Calculated properties

According to PBE0-D3(BJ) on r²SCAN+rVV10 geometries, one Xe atom in Si₄O₅N₂ (amorphous) (remark: not checked against measurements; a learned potential made the glass) has a median E_a for permeation (highest transition state on the easiest route through the glass vs. the free gas, n = 5 cells) of 4.44 eV and a median percolation barrier for diffusion through 5 glass cells, each measured from its deepest site of 4.47 eV. At the PBE0-D3(BJ) on r²SCAN+rVV10 geometries level, one NO molecule in borophosphosilicate glass with three B and two P to 14 Si (modelled as Si28B6P4O75) (remark: not checked against measurements; the glass is a bond-switching model; the search can miss sites where the gas takes an electron or reacts) shows a median E_a for permeation (highest transition state on the easiest route through the glass vs. the free gas, n = 5 cells) of 0.68 eV and a median percolation barrier for diffusion through 5 glass cells, each measured from its deepest site of 0.92 eV. According to r²SCAN on r²SCAN+rVV10 geometries, one H2 molecule in hydrogenated amorphous silicon carbonitride (SiCN:H) with 39% H (modelled as Si36N22C28H54) (at one cell's bottleneck, in a ring of 13 Si, 10 C and 3 N atoms, centred 1.99 Å from the nearest atom of the undisturbed glass, closest contact H to H 2.13 Å) (remark: not checked against measurements; the glass is a bond-switching model) has an overall permeation barrier along the optimal minimum-energy path (MEP) through the glass, referenced to the isolated gas species of 0.28 eV and an overall diffusion barrier along the optimal minimum-energy path (MEP) through the glass, referenced to the lowest-energy site of 0.33 eV. According to r²SCAN on r²SCAN+rVV10 geometries, one He atom in FSG (SiOF) with 7 at.% F (modeled as Si₃₆F₈O₆₈) (at one supercell's bottleneck, ringed by 8 Si and 8 O atoms and centred 2.41 Å from the nearest atom of the empty host, with a closest He–O contact of 2.52 Å) (remark: not checked against measurements; the glass is a bond-switching model) has an overall permeation barrier along the optimal minimum-energy path (MEP) through the glass, referenced to the isolated gas species of 0.12 eV and an overall diffusion barrier along the optimal minimum-energy path (MEP) through the glass, referenced to the lowest-energy site of 0.11 eV. According to rev-vdW-DF2 on r²SCAN+rVV10 geometries, one Kr atom in porous OSG (SiCOH) network of composition Si₂₇C₁₈O₄₅H₅₄ with three Si atoms for every two methyl groups (at one supercell's bottleneck, with a closest Kr–H contact of 3.08 Å and its centre 3.04 Å from the nearest atom of the empty host) (remark: not checked against measurements; the glass is a bond-switching model; what the saddle joins is unconfirmed; a lower path may be missing; the top is approximate, as no saddle converged) has an overall permeation barrier along the optimal minimum-energy path (MEP) through the glass, referenced to the isolated gas species of -0.10 eV and an overall diffusion barrier along the optimal minimum-energy path (MEP) through the glass, referenced to the lowest-energy site of 0.10 eV. According to rev-vdW-DF2 on r²SCAN+rVV10 geometries, one Kr atom in SiOCN (amorphous, 11 at% H, model formula Si₄₀O₄₀N₁₈C₁₀H₁₄) (remark: not checked against measurements; the glass is a bond-switching model) has a median E_a for permeation (highest transition state on the easiest route through the glass vs. the free gas, n = 5 cells) of 1.65 eV and a median percolation barrier for diffusion through 5 glass cells, each measured from its deepest site of 1.97 eV. According to rev-vdW-DF2 on r²SCAN+rVV10 geometries, one N2 molecule in HfO₂ (amorphous) (at one supercell's bottleneck, with a closest N–Hf contact of 2.22 Å and its centre 1.59 Å from the nearest atom of the empty host) (remark: not checked against measurements; a learned potential made the glass; bonds of the glass change; for the intact gas, which may also react with the glass; the gas only turns or shifts at the saddle; a lower path may be missing) has an overall permeation barrier along the optimal minimum-energy path (MEP) through the glass, referenced to the isolated gas species of 4.84 eV and an overall diffusion barrier along the optimal minimum-energy path (MEP) through the glass, referenced to the lowest-energy site of 3.58 eV. At the r²SCAN+rVV10 level, one CO molecule in bond-switch-generated a-SiO₂ of normal density (remark: not checked against measurements; the glass is a bond-switching model) shows a median E_a for permeation (highest transition state on the easiest route through the glass vs. the free gas, n = 5 cells) of 0.62 eV, a permeation barrier including zero-point energy, from the gas phase to the top of the easiest path through the glass (median over 5 cells) of 0.68 eV, a median percolation barrier for diffusion through 5 glass cells, each measured from its deepest site of 0.95 eV and an activation energy for diffusion with ZPE correction (peak of the most favourable route through the glass, measured from the lowest-energy site, median across 5 cells) of 0.97 eV. At the PBE0-D3(BJ) on r²SCAN+rVV10 geometries level, one NO molecule in glassy phosphosilicate network of composition Si₃₂P₄O₇₄ with 0.125 P atoms per Si (at the bottleneck of a single glass model, ring made of 12 Si, 1 P and 13 O, centered 2.22 Å from the nearest atom of the undeformed glass, closest gas–glass pair O–O at 2.51 Å) (remark: not checked against measurements; the glass is a bond-switching model; the search can miss sites where the gas takes an electron or reacts) shows an overall permeation barrier along the optimal minimum-energy path (MEP) through the glass, referenced to the isolated gas species of 0.67 eV and an overall diffusion barrier along the optimal minimum-energy path (MEP) through the glass, referenced to the lowest-energy site of 0.96 eV. At the r²SCAN+rVV10 level, one CH4 molecule in amorphous SiBCN with 8% H (modelled as Si28B24N54C8H10) (remark: not checked against measurements; the glass is a bond-switching model; for the intact gas, which may also react with the glass) shows a median E_a for permeation (highest transition state on the easiest route through the glass vs. the free gas, n = 5 cells) of 1.95 eV and a permeation barrier including zero-point energy, from the gas phase to the top of the easiest path through the glass (median over 5 cells) of 2.11 eV. According to rev-vdW-DF2 on r²SCAN+rVV10 geometries, one Ne atom in amorphous Si:H at 10 at.% H concentration (cell composition H₁₂Si₁₀₈) (one simulation cell's bottleneck, ring of 11 Si atoms, centered 1.47 Å from the closest atom of the pristine glass, closest contact Ne···H = 2.11 Å) (remark: not checked against measurements; a learned potential made the glass; the top is approximate, as no saddle converged) has an overall permeation barrier along the optimal minimum-energy path (MEP) through the glass, referenced to the isolated gas species of 1.46 eV and an overall diffusion barrier along the optimal minimum-energy path (MEP) through the glass, referenced to the lowest-energy site of 1.29 eV. According to rev-vdW-DF2 on r²SCAN+rVV10 geometries, one CO2 molecule in amorphous SiO2 with one OH group to six Si (modelled as Si36O75H6) (remark: not checked against measurements; the glass is a bond-switching model; in some cells a lower path may be missing) has a median E_a for permeation (highest transition state on the easiest route through the glass vs. the free gas, n = 5 cells) of 0.56 eV and a median percolation barrier for diffusion through 5 glass cells, each measured from its deepest site of 0.93 eV. At the rev-vdW-DF2 on r²SCAN+rVV10 geometries level, one Ne atom in Si₂N₂O (amorphous) (remark: not checked against measurements; a learned potential made the glass) shows a median E_a for permeation (highest transition state on the easiest route through the glass vs. the free gas, n = 5 cells) of 1.92 eV and a median percolation barrier for diffusion through 5 glass cells, each measured from its deepest site of 1.79 eV. According to r²SCAN+rVV10, one He atom in hydrogenated amorphous carbon (a-C:H) with 36% H (modelled as C96H54) (at one cell's bottleneck, centred 1.68 Å from the nearest atom of the undisturbed glass, closest contact He to H 1.77 Å) (remark: not checked against measurements; the glass is a bond-switching model) has an overall permeation barrier along the optimal minimum-energy path (MEP) through the glass, referenced to the isolated gas species of 0.46 eV, an overall diffusion barrier along the optimal minimum-energy path (MEP) through the glass, referenced to the lowest-energy site of 0.48 eV and a zero-point contribution to the permeation barrier of 0.06 eV. At the r²SCAN+rVV10 level, one Ar atom in TiO₂ (amorphous) (at one supercell's bottleneck, with a closest Ar–O contact of 2.49 Å and its centre 1.37 Å from the nearest atom of the empty host) (remark: not checked against measurements; a learned potential made the glass; bonds of the glass change; what the saddle joins is unconfirmed; the barrier is only a lower bound for its path; a lower path may be missing; the top is approximate, as no saddle converged) shows an overall permeation barrier along the optimal minimum-energy path (MEP) through the glass, referenced to the isolated gas species of 4.00 eV, an overall diffusion barrier along the optimal minimum-energy path (MEP) through the glass, referenced to the lowest-energy site of 2.83 eV and a zero-point contribution to the permeation barrier of 0.03 eV. At the r²SCAN on r²SCAN+rVV10 geometries level, one CH4 molecule in amorphous SiOC (9 at.% C, no H, modeled as Si₄₂C₁₀O₆₄) (at one supercell's bottleneck, ringed by 7 Si and 7 O atoms and centred 2.31 Å from the nearest atom of the empty host, with a closest H–O contact of 2.12 Å) (remark: not checked against measurements; the glass is a bond-switching model) shows an overall permeation barrier along the optimal minimum-energy path (MEP) through the glass, referenced to the isolated gas species of 1.67 eV and an overall diffusion barrier along the optimal minimum-energy path (MEP) through the glass, referenced to the lowest-energy site of 1.78 eV. At the rev-vdW-DF2 on r²SCAN+rVV10 geometries level, one H2O molecule in silicon-rich hydrogenated amorphous silicon nitride (SiN:H) with 13% H (modelled as Si52N56H16) (at one cell's bottleneck, in a ring of 8 Si and 6 N atoms, centred 1.73 Å from the nearest atom of the undisturbed glass, closest contact H to H 1.19 Å) (remark: not checked against measurements; the glass is a bond-switching model; for the intact gas, which may also react with the glass) shows an overall permeation barrier along the optimal minimum-energy path (MEP) through the glass, referenced to the isolated gas species of 4.20 eV and an overall diffusion barrier along the optimal minimum-energy path (MEP) through the glass, referenced to the lowest-energy site of 4.74 eV. At the r²SCAN on r²SCAN+rVV10 geometries level, one Ar atom in HfSiO₄ (amorphous) (single-cell bottleneck in a ring containing 3 hafnium, 4 silicon and 7 oxygen atoms, center-to-nearest-atom distance 1.96 Å in the pristine glass, closest approach 2.47 Å between Ar and O) (remark: not checked against measurements; a learned potential made the glass; bonds of the glass change) shows an overall permeation barrier along the optimal minimum-energy path (MEP) through the glass, referenced to the isolated gas species of 2.33 eV and an overall diffusion barrier along the optimal minimum-energy path (MEP) through the glass, referenced to the lowest-energy site of 2.04 eV. According to rev-vdW-DF2 on r²SCAN+rVV10 geometries, one H2O molecule in Ta₂O₅ (amorphous) (at one supercell's bottleneck, ringed by 7 Ta and 7 O atoms and centred 1.98 Å from the nearest atom of the empty host, with a closest H–O contact of 1.80 Å) (remark: not checked against measurements; a learned potential made the glass; bonds of the glass change; for the intact gas, which may also react with the glass; one of the path's saddles is unconfirmed, so the barrier may be too low; a lower path may be missing) has an overall permeation barrier along the optimal minimum-energy path (MEP) through the glass, referenced to the isolated gas species of 1.18 eV and an overall diffusion barrier along the optimal minimum-energy path (MEP) through the glass, referenced to the lowest-energy site of 2.17 eV. At the PBE0-D3(BJ) on r²SCAN+rVV10 geometries level, one H2 molecule in TiSi₂O₆ (amorphous) (single-cell bottleneck in a ring containing 3 titanium, 3 silicon and 6 oxygen atoms, center-to-nearest-atom distance 2.16 Å in the pristine glass, closest approach 2.19 Å between H and O) (remark: not checked against measurements; a learned potential made the glass) shows an overall permeation barrier along the optimal minimum-energy path (MEP) through the glass, referenced to the isolated gas species of 0.39 eV and an overall diffusion barrier along the optimal minimum-energy path (MEP) through the glass, referenced to the lowest-energy site of 0.57 eV. At the PBE0-D3(BJ) on r²SCAN+rVV10 geometries level, one HCl molecule in carbon-doped oxide (SiCOH) with one CH3 for every three Si (amorphous Si₃₀C₁₀O₅₅H₃₀ model) (at one supercell's bottleneck, with a closest H–O contact of 1.73 Å and its centre 1.13 Å from the nearest atom of the empty host) (remark: not checked against measurements; the glass is a bond-switching model; the top is approximate, as no saddle converged) shows an overall permeation barrier along the optimal minimum-energy path (MEP) through the glass, referenced to the isolated gas species of 0.44 eV and an overall diffusion barrier along the optimal minimum-energy path (MEP) through the glass, referenced to the lowest-energy site of 0.88 eV. According to r²SCAN on r²SCAN+rVV10 geometries, one He atom in hydrogenated amorphous silicon carbonitride (SiCN:H) with 21% H (modelled as Si46N32C26H28) (at one cell's bottleneck, in a ring of 9 Si, 4 C and 5 N atoms, centred 1.49 Å from the nearest atom of the undisturbed glass, closest contact He to H 1.72 Å) (remark: not checked against measurements; the glass is a bond-switching model) has an overall permeation barrier along the optimal minimum-energy path (MEP) through the glass, referenced to the isolated gas species of 0.67 eV and an overall diffusion barrier along the optimal minimum-energy path (MEP) through the glass, referenced to the lowest-energy site of 0.64 eV. According to PBE0-D3(BJ) on r²SCAN+rVV10 geometries, one H2 molecule in OSG (SiCOH) with one methyl group per Si atom (modeled as Si₂₂C₂₂O₃₃H₆₆) (in the limiting constriction of one cell, whose centre lies 2.02 Å from the nearest atom of the undistorted network, shortest contact 2.34 Å for H···H) (remark: not checked against measurements; the glass is a bond-switching model) has an overall permeation barrier along the optimal minimum-energy path (MEP) through the glass, referenced to the isolated gas species of 0.04 eV and an overall diffusion barrier along the optimal minimum-energy path (MEP) through the glass, referenced to the lowest-energy site of 0.18 eV. At the r²SCAN on r²SCAN+rVV10 geometries level, one N2 molecule in a-SiC:H with 42 at.% H (modeled as Si₄₀C₄₄H₆₀) (at one supercell's bottleneck, with a closest N–H contact of 2.06 Å and its centre 1.63 Å from the nearest atom of the empty host) (remark: not checked against measurements; the glass is a bond-switching model; the top is approximate, as no saddle converged) shows an overall permeation barrier along the optimal minimum-energy path (MEP) through the glass, referenced to the isolated gas species of 1.45 eV and an overall diffusion barrier along the optimal minimum-energy path (MEP) through the glass, referenced to the lowest-energy site of 1.18 eV.